{"compound": "Cu4Sn2Te5S", "space_group": "P1, triclinic", "method": "SevenNet-0 (machine-learned potential)", "volume [Å³ per atom]": 28}
{"compound": "Y2Lu2S3O4", "space_group": "Amm2", "method": "r2SCAN meta-GGA", "volume [Å³ per atom]": 16}
{"compound": "CaCoO2", "space_group": "Cmmm, orthorhombic", "method": "r2SCAN+rVV10", "volume [Å³ per atom]": 12}
{"compound": "SnGeSSe3", "space_group": "P21/m, monoclinic", "method": "r2SCAN+D3(BJ)-ATM", "volume [Å³ per atom]": 24}